1. a-InGaZnO₄ (low density, 5.24 g/cc), Zn atom (neighbours O at 1.88 and 2.19 Å; H at 1.68 Å; nearest metal Ga at 2.54 Å; 1.68 Å from the defect) at an O vacancy holding one H (charge 0; as H on metal; the missing O was bonded to 1 In and 2 Zn; nearest metals Zn at 1.9 Å, In at 2.4 Å, Zn at 2.9 Å, Ga at 3.1 Å and Ga at 3.4 Å): r2SCAN (remark: a learned potential made the glass; the structure isn't a minimum in HSE06; this form is never the stable one in HSE06) l = 0 component of the spin population in the atom's PAW augmentation sphere 0.073 electrons, p component of the local spin magnetization in the PAW sphere 0.080 electrons, local d spin magnetization in the PAW sphere 0.006 electrons